Simulation summary

We ran TASK on the (11-20) trigonal BaMnPtO6 surface (P312, #149) (film thickness 5.1 Å) and found that its maximum atom-resolved spin moment is 2.076 μ_B. We ran hybrid DFT (HSE06) on the (010) surface of CoNiCu4 (Cm) (7.4 Å film) and found that its DOS near E_F (about ±0.2 eV) is 0.222 states/eV per atom, its spin polarization P close to the Fermi level is 2.32 % and its maximum atom-resolved spin moment is 2.041 μ_B.